Simulation summary

Within r2SCAN+rVV10, an O dangling bond (backed by two Al) with F in place of the O near the interface of amorphous Al2O3 on monolayer WSe2 (1.3 Å deep in a-Al₂O₃, measured from interface 1) (remark: one site in one model; shallow levels aren't counted) is found to have a stable charge state across the band gap of monolayer WSe₂ of 0.00 e.